DFT results

1. BeCd₂Zn₅S₈ in R3m, No. 160: MACE-MPA-0 (machine-learned potential) bulk modulus 66 GPa
2. Hf₂PdSi₂ in Immm, No. 71: HISS density of states within about 0.4 eV of the Fermi level 0.379 states/eV per atom